DFT results

optB88-vdW//rev-vdW-DF2 run on decomposition of adsorbed Ta(CH3)(NH)Cl to adsorbed Ta(CH3)(NH) and adsorbed Cl on the nitrogen-terminated (10-11) face of ε-TaN (remark: the same calculation in rev-vdW-DF2 missed its lab check; an earlier saddle may be higher) finished: forward barrier Ea,fwd, referenced to the adsorbed reactant = 0.89 eV
r2SCAN+rVV10//rev-vdW-DF2 run on the reaction AlH(CH3)2F* → Al(CH3)2F* + H* on Al/Ru-terminated RuAl(110) (remark: this method puts whole depositions too far uphill; the slab's lower magnetic state isn't used) finished: energy of reaction with all species adsorbed separately = -0.68 eV
harmonic transition-state theory on r2SCAN+rVV10//rev-vdW-DF2 run on the reaction SiCl4* → SiCl3* + Cl* on Si-terminated NbSi2(10-12) precovered with 16.3 F per nm², 1.53 nm² cell (remark: the same calculation in rev-vdW-DF2 missed its lab check on clean surfaces' barriers; the layer has a lower arrangement that the search missed; the barrier may be too high, as the path starts above the reactants' lowest state; the surface itself rearranges; counts from the reactant's rearranged layer; the top may be too high, as its layer is in a higher form than the reactant's; may include a further rebuilding of the surface; may be too fast, as any rise to the separated fragments isn't counted) finished: common logarithm of the reaction probability per surface collision from the gas phase at 300 °C, layer blocking not included = -32.4
HSE06 run on a C vacancy near the interface of Al2O3 on 4H-SiC(0001), 5.9 Å into the 4H-SiC from interface 2, the C face, (000-1), of 4H-SiC against Al2O3, at a site bonded to 4 Si (remark: one site in one model) finished: total spin magnetic moment (q = +2) = 0.00 Bohr magnetons, shortest distance between Si atoms on opposite sides of the vacancy, charge state +2 = 3.19 Å
rev-vdW-DF2 run on Si-terminated C49-TiSi2(021) with one Ti atom 1.0 Å below the surface replaced by As, setting a < c < b, As not retained on the lattice site (remark: this method missed its lab check on pure metals; the real surface would probably be partly covered by its own adatoms) finished: reaction energy of As-for-Ti substitution by AsH3 gas, with 3/2 H2(g) and solid Ti as by-products = 1.69 eV
r2SCAN+rVV10 run on (0001) surface of β-Si3N4 with NH2 and NH coverages of 6.0 and 6.0 nm⁻², surface N atom (bonded to H and Si, and to Sb of the adsorbate; accepting an H bond from N, donating an H bond to N; level with the adsorbate-free surface's top heavy atom) beside the adsorbed product of the step N-H* + Sb(NMe2)3 → N-Sb(NMe2)2* + HNMe2, adsorbed at a surface density of 0.67 × 10¹⁴ per cm² (remark: the product may have lower forms) finished: d_N-H = 1.02 Å, d_N-Si = 1.73 Å, N–Sb bond length to the adsorbate = 2.02 Å, H···acceptor distance of the hydrogen bond accepted from N = 2.31 Å, H···N hydrogen-bond length (as donor) = 2.11 Å
ωB97M-V/SMD//B3LYP-D4 run on HF2⁻-mediated Hf–O bond scission in the HfO2 model cluster Hf(OH)3-OHf(OH)3 in water, 4 additional explicit H₂O, etchant at 1 mol L⁻¹, path starting with binding of the new group at the metal center (remark: this method missed its lab check; includes the metal's uptake of water; the metal may hold too few waters; forms with a further bridge, which can be much lower, were left out) finished: G_rel of the product complex (25 °C, reference: infinitely separated reactants) = -170.0 kJ mol⁻¹
r2SCAN run on added nitrogen atom in amorphous Ta4N, one supercell, lowest-energy site, neighbors Ta 2.08, Ta 2.10, Ta 2.22, Ta 2.31, Ta 2.39, Ta 2.39 Å (remark: a learned potential made the glass) finished: Bader charge on N = -1.74 e, N partial volume (approx.) = 3.8 Å^3, maximum host-atom displacement d_max (found for tantalum) = 0.53 Å
optB88-vdW//rev-vdW-DF2 run on surface reaction cyclo[CH(O)CHCHCHCH](ads) → cyclo[CCHCH(O)CHCH](ads) + H(ads) on Ir(100) (remark: the same calculation in rev-vdW-DF2 missed its lab check) finished: forward barrier Ea,fwd, referenced to the adsorbed reactant = 0.99 eV
r2SCAN run on amorphous In-Ga-Zn oxide (In:Ga:Zn = 3:2:1), O atom (bonded to 1 In, 1 Ga and 1 Zn; 2.57 Å from the defect) at an O vacancy (charge 0; the missing O was bonded to 1 In, 1 Ga and 1 Zn; nearest metals In at 1.8 Å, Ga at 2.5 Å, Zn at 2.6 Å, Zn at 2.7 Å and In at 3.3 Å) (remark: such values missed their lab check; a learned potential made the glass; it may ionize in a larger cell) finished: ¹⁷O quadrupolar coupling constant C_Q = 5.05 MHz, electric-field-gradient (EFG) asymmetry η = 0.35
DD-PBE0 on HSE06 geometries run on zinc-blende InP in F-43m, N on P's site next to a vacancy of P, charge 0, spin 1/2, about C1 symmetry, nucleus: In with 3 P at 2.58 to 2.66 Å and 1 In at 3.24 Å, 4.24 Å from the atom with the most spin (remark: this charge is never the stable one; the isotropic part lacks core polarization) finished: indium-115 isotropic HFC constant = 746 MHz, anisotropic ¹¹⁵In hyperfine interaction constant b (A∥ = a + 2b) = 19.0 MHz
RPBE//rev-vdW-DF2 run on RhCl(CO) adsorbed on the Si-terminated (011) surface of MnP-type RhSi (axes b < a < c) with 15.2 Si per nm² adsorbed beforehand, A = 1.58 nm² (remark: the same calculation in rev-vdW-DF2 missed its lab check on clean surfaces; an adsorbed state may be short-lived) finished: formation energy referenced to solid Rh and gas-phase CH4, H2O, HCl and H2 = 0.27 eV